We ran ωB97M-V//r2SCAN+rVV10 on the reaction Hf(NMe2)3* + Cl* → Hf vacancy + HfCl(NMe2)3(g) at a top Hf atom (originally bonded to 4 O and 3 Cl) on Cl-terminated m-HfO2(-111) (9.2 Cl nm⁻²) (surface unit cell of 1.31 nm²) (remark: not checked against measurements; includes the strain of a crowded layer; may include a rearrangement of the surface) and found that its E_des(etch product) is 1.54 eV.
When the reaction Al(CO)2* + 3 F* → Al vacancy + AlF3(CO)2(g) at a top Al atom (originally bonded to 3 F and 3 O) on fluorinated α-Al2O3(0001), with 10.2 F per nm² (in a rebuilt form of the surface, 1.37 nm² cell) is calculated with ωB97M-V//r2SCAN+rVV10 (remark: not checked against measurements; a state may be metastable; the starting site has a lower form; the surface has many rebuilt forms, and lower ones may exist), the E_des(etch product) is 4.30 eV.
When the reaction Al(CH3)* + 2 F* → AlF2(CH3)(g) at the added Al atom (originally bonded to 5 F) on α-AlF3(01-12) with one added AlF3 unit (1.92 nm² cell) is calculated with rev-vdW-DF2//r2SCAN+rVV10 (remark: not checked against measurements), the E_des(etch product) is 2.79 eV.